Computed values

Q: What does rev-vdW-DF2 give for CH2CHCHCO on the (0001) surface of ruthenium?
A: The minimum adsorbate–surface C–Ru distance is 2.07 Å, the minimum adsorbate–surface O–Ru distance is 2.07 Å, the largest C-H bond length inside the adsorbate is 1.10 Å, the longest intra-adsorbate C-C bond length is 1.46 Å and the C–O bond length in the adsorbate is 1.31 Å.